DFT results

Compound & Symmetry & Case & Method & Adsorption energy of OH by HSE06 [eV] \\
\hline
Bi3GaO6 (bismuth gallium oxide) & #36 & (110) surface & the study of adsorption in HSE06 (starting from r2SCAN's structures) & 1.58 \\